Calculated properties

At the DD-PBE0 level, F on O's site in amorphous InGaZnO4 of low density (5.53 g/cm³) (at an O site originally bonded to Ga at 1.85 Å, Zn at 1.87 Å, Zn at 1.97 Å) (remark: a learned potential made the glass; not checked against measurements; one site in one model; includes a lasting rearrangement of the glass) shows a transition level below conduction band (+1/-1) of -0.46 eV.